Simulation summary

[ωB97M-V/SMD//B3LYP-D4] wet-etch step in which aqueous OH⁻ and N(CH₃)₄⁺ together break the Si-O bond of the SiO₂ model Si(OH)₃-OSi(OH)₃, associative reaction path, 1 M etchant as a preformed complex, 3 added explicit waters (remark: this method missed its lab check; the change with temperature is unreliable): ΔG‡ at 80 °C (maximum rise in G from the reactants or any prior minimum) = 60.1 kJ mol⁻¹, log10 of the pseudo-first-order Eyring rate constant per bond in s⁻¹ at 80 °C and 1 mol/L preassociated etchant = 4.0
[rev-vdW-DF2] amorphous SiO₂ surface carrying 4.1 × 10¹⁴ OH/cm², band of the symmetric Si-Cl stretch of Cl bonded to Si (mixed with the skeletal bend at SiH bonded to two Cl and O; one mode per cell) at the reacting site after the step O-H* + SiHCl3 → O-SiHCl2* + HCl, in-plane cell area of 1.5 nm² (remark: not checked against measurements; one small patch, and a learned potential made the glass; the product may have lower forms; less sure, as it couples to atoms that were held): infrared band strength per cell for out-of-plane polarisation = 0.1 km/mol
[r2SCAN+rVV10] aniline adsorbed on amorphous Al2O3 with 7.2 OH per nm², coverage 0.90 per nm², intact (remark: one small patch, and a learned potential made the glass; the surface is metastable, as it has a lower form): adsorbate net charge from Bader analysis = 0.04 e, shift in the local vacuum level above the surface upon adsorption = -0.63 eV
[a collision-limit estimate on ωB97M-V//PBE0-D3(BJ) with Lindemann falloff] the gas-phase reaction Al(iPr-amd)(CH3)2 → Al(CH3CH(CH3)NC(CH3)NCHCH3)(CH3)2 + CH3, iPr-amd: N,N'-diisopropylacetamidinate (remark: not checked against measurements): log k upper limit (base 10, k in s⁻¹) at 300 °C and 100 Pa N₂ = -9.9
[r2SCAN+rVV10] Ruddlesden-Popper Sr₂TiO₄ with Sr-site Ca substitution (x = 4/4 per formula unit), lowest arrangement found, stress-free, space group P-421m, the ideal Ruddlesden-Popper cell's axes a ≤ b (remark: not checked against measurements): a = 3.861 Å, lattice parameter b = 3.861 Å, cell parameter along the c axis = 12.106 Å, Vf.u. = 90.23 Å3, average cation–anion–cation bond angle between linked octahedra = 174.0 degrees
[r2SCAN+rVV10] polar orthorhombic HfO₂ (space group 29) with cation-site Er at 18.8% and compensating O vacancies on 4.69% of the O sublattice, cell and ions relaxed to zero stress, single Hf₂₆Er₆O₆₁ SQS cell, single-domain state, 1 along the long axis, 3 along P measured from the fluorite phase (remark: not checked against measurements; the polar phase is strongly distorted): piezoelectric modulus d31 = 3.5 pm/V, piezoelectric modulus d32 = -0.5 pm/V, piezoelectric modulus d15 = 6.0 pm/V, piezoelectric modulus d24 = 9.4 pm/V
[r2SCAN] InGaZnO₄ (amorphous, quench rate = 270 K/ps), O atom (bonded to 1 Ga and 2 Zn; 1.82 Å from the defect) at interstitial H (charge -1; as a hydroxyl; nearest metals Ga at 2.3 Å, Ga at 2.3 Å, Zn at 2.4 Å, Zn at 2.5 Å and In at 3.2 Å) (remark: not checked against measurements; a learned potential made the glass; metals trap two of the electrons, and in HSE06 such forms are almost never as stable as charge +1; includes a lasting rearrangement of the glass; without the cell's charged background, about 0.2 eV higher per unit of positive charge; with the core hole its sign may differ): initial-state O 1s binding energy relative to the average for oxygen in the defect-free film = -0.14 eV, change in the atom's initial-state O 1s binding energy on introducing the defect = -0.01 eV
[LC-ωPBE-D3(BJ)/SMD//B3LYP-D4] aqueous-phase Ge-H cleavage reaction between HF and the Ge(SiH₃)₂F-H cluster representing SiGe, microsolvated by 3 extra waters, 1 mol/L etchant, direct reaction without forming an adduct, not the most favorable path found (remark: this method missed its lab check; ωB97M-V's barriers for Ge and SiGe are far above those from measured etch rates): ΔG‡ at 25 °C (maximum rise in G from the reactants or any prior minimum) = 127.8 kJ mol⁻¹
[B2GP-PLYP-D3(BJ)//ωB97X-D3(BJ)] appearance of Br⁺ from gaseous GeHBr under electron impact (co-products: GeH + 2 e⁻) (remark: not checked against measurements): reaction threshold energy from thermochemistry at 0 K = 15.12 eV
[r2SCAN+rVV10] one Ir atom on free-standing graphene with a trivacancy, relaxed adsorption geometry: Bader charge of Ir = 0.72 e, distance of closest approach between Ir and C atoms = 1.98 Å
[RPBE-D3//r2SCAN+rVV10] atomic F adsorbed on fluorinated monoclinic HfO2(-111), with 18.3 F per nm², areal density of adsorbates: 0.76 nm⁻² (remark: not checked against measurements; the surface is metastable, as it has a lower form; a bond of the surface opens): ΔE_ads (negative means binding) = -2.37 eV, adsorption energy with respect to 1/2 F₂(g) = -1.39 eV
[r2SCAN] HfO₂:Si (Pca2₁, Si on 6.25% of cation sites), (111) layer under equibiaxial strain of 0%, one Hf₃₀Si₂O₆₄ special quasi-random cell, domain-wall-free polarization reversal through the tetragonal phase (remark: not checked against measurements; the tetragonal structure is distorted): activation barrier for ferroelectric switching = 24.3 meV per formula unit, ΔE between final and initial polarization states, E_final − E_initial, with dopants kept on their original sites = 14.6 meV per formula unit, c-axis spontaneous polarization, half the polarization change on switching = 38.2 μC/cm2
[r2SCAN] a-InGaO (In:Ga = 2:1), In atom (bonded to 6 O; 3.26 Å from the defect) at interstitial H (charge -1; as a hydroxyl; nearest metals In at 2.5 Å, Ga at 2.5 Å, In at 2.6 Å, In at 2.6 Å and In at 2.9 Å) (remark: not checked against measurements; a learned potential made the glass; it may ionize in a larger cell; metals trap two of the electrons, and in HSE06 such forms are almost never as stable as charge +1; includes a lasting rearrangement of the glass; without the cell's charged background, about 0.2 eV higher per unit of positive charge; with the core hole its sign may differ): initial-state In 1s binding energy relative to the average for indium in the defect-free film = 0.00 eV, change in the atom's initial-state In 1s binding energy on introducing the defect = 0.04 eV
[CCSD(T)//ωB97X-D3(BJ)] gas-phase formation of Rh(CH₃O)(CO)₂ and HCl from RhCl(CO)₂ and CH₃OH by protonolysis (remark: the same calculation in ωB97M-V missed its lab check on transition metals' reaction enthalpies): molar reaction enthalpy ΔrH at T = 298 K = 74.6 kJ mol⁻¹
[optB88-vdW//rev-vdW-DF2] surface reaction CH₃OH_ads → CH₂OH_ads + H_ads on single-crystal Mo(110) (remark: not checked against measurements): reaction energy at infinite separation of the adsorbed species = -0.47 eV
[PBEsol on r2SCAN+rVV10 geometries] a shorted capacitor of polar (Pca21) Hf0.5Zr0.5O2 (001) between Mo(110) electrodes, 8 cation planes thick, ordered alloy, bcc Mo strained to fit the film, abrupt single-domain model, polarization counted from cubic fluorite, with 1 O added for each outermost cation at its top interface, polarized away from the top interface (remark: the same calculation in HSE06 missed its lab check): electron barrier Φe at the interface with negative bound polarization charge = 1.62 eV, conduction-band offset from the electrode Fermi level (P toward the interface) = 1.16 eV, Φp (P pointing away from the interface) = 2.41 eV, hole barrier height for polarization directed toward the interface = 2.87 eV